We ran GAM on intermetallic VMnRuZn (F-43m) (remark: doubtful) and found that its N(E) within ~0.4 eV of EF is 0.693 states/eV per atom, its spin polarization P close to the Fermi level is -49.70 % and its highest spin magnetic moment among all atomic sites is 3.010 Bohr magnetons.
We ran vdW-DF3-opt2 on Mn-site Co (site 1 of 2) in intermetallic WMn2 (P6_3/mmc) (12.5% Co) and found that its N(E) within ~0.4 eV of EF is 1.107 states/eV per atom.
We ran OFR2 on TaNbW2Se8 (tantalum niobium tungsten selenide) (P3m1) and found that its N(E) within ~0.4 eV of EF is 0.379 states/eV per atom.
When Mg-site Au in intermetallic Ba2MgAg7 (P-4m2) (1 in 4) is calculated with optPBE-vdW, the N(E) within ~0.4 eV of EF is 0.373 states/eV per atom.
When a neutral native Y interstitial in rocksalt YSe (32-atom cell) is calculated with LDA, the N(E) within ~0.4 eV of EF is 0.502 states/eV per atom.
We ran WC on neutral antisite Se on the Sn sublattice in YIn2SnSe4 (yttrium indium tin selenide) (P2/m) (32-atom cell) (remark: doubtful: the cell's symmetry or starting geometry may have kept it from a lower structure) and found that its N(E) within ~0.4 eV of EF is 0.260 states/eV per atom.
When intermetallic Ti2TaWAl8 (Pm) is calculated with GAM, the N(E) within ~0.4 eV of EF is 0.552 states/eV per atom.
We ran PBEsol on Ta substituting for Nb in Nb2Cr3Fe (R-3m) (1 in 8) and found that its N(E) within ~0.4 eV of EF is 1.296 states/eV per atom, its spin polarization P close to the Fermi level is 6.24 %, its net spin magnetisation per cell is 5.601 Bohr magnetons and its highest spin magnetic moment among all atomic sites is 0.916 Bohr magnetons.
When intermetallic TaAu2 (Cmmm) is calculated with HSE12s, the N(E) within ~0.4 eV of EF is 0.259 states/eV per atom.
When intermetallic YNb2Al4 (I4/mmm) is calculated with HSE06, the N(E) within ~0.4 eV of EF is 0.390 states/eV per atom.
We ran r2SCAN on Cd substituting for Tl in Fr2AgTlI6 (Fm-3m) (1 in 4) (remark: doubtful) and found that its N(E) within ~0.4 eV of EF is 0.481 states/eV per atom.
When a neutral S-site vacancy (site 2 of 2) in Mn2CrGeS6 (R3) (30-atom cell) is calculated with HSE06, the N(E) within ~0.4 eV of EF is 0.192 states/eV per atom, the spin polarization P close to the Fermi level is 42.34 %, the net spin magnetisation per cell is 32.37 Bohr magnetons and the highest spin magnetic moment among all atomic sites is 4.104 Bohr magnetons.